First-principles data

r²SCAN+rVV10 gives TcCd24Hg7Te32 (space group #215) a mass density of 6.21 g/cm³, a decomposition energy (negative if stable) of 40 meV atom⁻¹, a cohesive energy (E_coh) of 2.33 eV/atom and a density of states at the Fermi level of 0.00 per eV per atom.

r²SCAN+rVV10 gives ZrMo2O8 (space group P-3m1) an enthalpy of formation of -2.53 eV/atom.

r²SCAN predicts that the (01-18) surface of Ti4C3N (space group R-3m) has a non-dissociative H2O adsorption energy with the r2SCAN functional of -0.66 eV.

r²SCAN predicts that a (11-20)-oriented surface of Fe3Mn2Ge (space group #194) has a surface energy γ of 1.66 J m⁻².

r²SCAN gives MoBi2O6 (space group #64) a total magnetic moment per atom of 0.00 Bohr magnetons per atom.

r²SCAN predicts that the (331) surface of TiNiZn2 (space group F-43m) (no spin) has a surface energy γ of 1.88 J m⁻².

r²SCAN predicts that PbBaGeO4 (space group #19) has a total magnetic moment per atom of 0.00 Bohr magnetons per atom.

r²SCAN predicts that a dilute In impurity in TiAlN2 (space group #166) has a ΔH_sol(In on Al site) of 2.67 eV, a ΔH_sol(In on Al site) at saturation of 2.67 eV and an In_Al defect relaxation volume ΔV_rel of 9.7 Å³.

B3LYP gives NbAl7Cu8O16 (space group #166) a total magnetic moment per atom of 0.00 Bohr magnetons per atom.

HSE gives AlCd2CuS4 (space group #8) an enthalpy of formation of -0.81 eV/atom.

the study of adsorption in the RPA (on RPBE's orbitals and r²SCAN's structures) gives a (10-10)-oriented surface of PtCs2C2 (space group #164) (sites: 1) an adsorption energy ΔE_ads of H at the random-phase approximation (RPA) level of 0.64 eV.

r²SCAN predicts that a neutral Nb-site vacancy (v_Nb) in VNb4Ge3 (space group #140) has a total magnetic moment difference (cell with one vacancy minus perfect cell) of 0.00 μB.